Computed values

- CrF6Na2Rb in P21/c: r2SCAN+U Cr–F nearest-neighbor distance 1.90 angstrom, Na–F nearest-neighbor distance 2.20 angstrom, Rb–F nearest-neighbor distance 2.74 angstrom
- CNb4S5 in C2/m: r2SCAN Nb–C nearest-neighbor distance 2.12 angstrom, Nb–S nearest-neighbor distance 2.44 angstrom